{"compound": "K2TlBr3(010) surface", "space_group": "Immm", "system": "9.8-Å-thick slab", "method": "r2SCAN", "calculated band gap [eV]": 4.16}
{"compound": "Ta2MoAlN2", "space_group": "P21/m", "system": "neutral Mo vacancy, 24-atom cell", "method": "r2SCAN", "maximum host-atom displacement Δr_max [angstrom]": 0.265}
{"compound": "CoAg(11-20) surface", "space_group": "P3m1", "system": "8.1-Å-thick slab", "method": "HSE06", "remark": "doubtful: the cells may be in different spin or electronic states, so their differences needn't come from the stated change", "work function [eV]": 4.04}
{"compound": "Sr5Si2Bi", "space_group": "I4/mcm", "system": "neutral vacant Bi site (VBi), supercell of 32 atoms", "method": "r2SCAN", "mean outward NN displacement Δr around the defect [angstrom]": 0.026, "maximum host-atom displacement Δr_max [angstrom]": 0.173}
{"compound": "RuIr5(100) surface", "space_group": "Cmmm", "system": "7.6-Å-thick slab", "method": "r2SCAN", "average DOS within approximately ±0.2 eV of the Fermi level [states/eV per atom]": 1.302}
{"compound": "OsOCl2", "space_group": "Immm", "method": "LDA", "volume per atom [Å3/atom]": 16.7}
{"compound": "Cd4HgSeTe4", "space_group": "Cm", "method": "r2SCAN", "calculated min. direct gap [eV]": 0.635}
{"compound": "HfZr2TaS8", "space_group": "C2/m", "system": "S-site Se (SeS) (site 3 of 4), 1 out of 16", "method": "r2SCAN+D3(BJ)", "average DOS within approximately ±0.4 eV of the Fermi level [states/eV per atom]": 0.285}
{"compound": "Pd2InAl", "space_group": "P4/mmm", "method": "PBEsol", "volume per atom [Å3/atom]": 15.6}
{"compound": "TaAs2(010) surface", "space_group": "C2/m", "system": "6.7-Å-thick slab", "method": "r2SCAN", "surface energy [J m-2]": 1.74}
{"compound": "Nb2NiAl3", "space_group": "R-3m", "method": "PBEsol", "average DOS within approximately ±0.4 eV of the Fermi level [states/eV per atom]": 0.634}
{"compound": "PdAuAg4", "space_group": "C2/m", "system": "(100) surface, 4.3 Å film", "method": "r2SCAN", "remark": "doubtful", "work function [eV]": 4.24}
{"compound": "Ga2S2Te", "space_group": "Cc", "system": "(010) surface, 6.9 Å film", "method": "PBEsol", "surface energy [J m-2]": 0.51}
{"compound": "SnGe2(100) surface", "space_group": "C2/m", "system": "slab thickness 6.3 Å, H-passivated", "method": "r2SCAN", "CBM depth below vacuum [eV]": 3.74}
{"compound": "Ru2B3", "space_group": "P6_3/mmc", "system": "Ru-site Ag (AgRu), 1 out of 16", "method": "PET-OMat-S (machine-learned potential)", "substitutional energy [eV]": 4.03}
{"compound": "Pt5In2Ga", "space_group": "Pbam", "method": "PBEsol", "polycrystalline longitudinal sound velocity [km s⁻¹]": 3.826, "speed of sound (shear waves, polycrystal) [km s⁻¹]": 1.458, "elastic-constant Debye temperature T_D [K]": 195.4}
{"compound": "InGaAl4As6", "space_group": "Cm", "system": "neutral vacant As site (VAs) (site 6 of 6), 36-atom host supercell, chemical potentials taken from the elemental phases", "method": "r2SCAN", "defect formation enthalpy ΔH_f [eV]": 3.50}
{"compound": "Ca3Sc3ZnS8", "space_group": "R-3m", "method": "r2SCAN", "average DOS within approximately ±0.4 eV of the Fermi level [states/eV per atom]": 0.247}
{"compound": "Sr2PdZn(11-20) surface", "space_group": "R3m", "system": "8.8-Å-thick slab", "method": "r2SCAN+SOC", "remark": "doubtful: it includes the strain energy of another functional's geometry", "surface energy [J m-2]": 0.64}
{"compound": "Sr2TeI2", "space_group": "P-3m1", "system": "Cl substituting for Te, 1 in 7", "method": "HSE06+D3(BJ)", "remark": "doubtful: it includes the strain energy of another functional's geometry", "substitutional energy [eV]": 0.68}
{"compound": "Ag2N2C2SO", "space_group": "Pm", "method": "LDA", "direction-averaged hole mass m_h (harmonic mean) [m_e]": 0.799}
{"compound": "CaNiAgGe", "space_group": "P4/nmm", "method": "PBEsol", "average DOS within approximately ±0.2 eV of the Fermi level [states/eV per atom]": 0.623}
{"compound": "ZnN6", "space_group": "P1", "system": "Zn-site In (InZn), 1 out of 4", "method": "BLYP+D3", "remark": "doubtful: it includes the strain energy of another functional's geometry", "substitutional energy [eV]": 1.18}
{"compound": "Mg4Pt2GaGe", "system": "thin film exposing the (11-20) face, thickness ≈ 11 Å, indices referred to the ordered cell, Hg substituted for the outermost Mg", "method": "HISS", "calculated band gap [eV]": 0.00}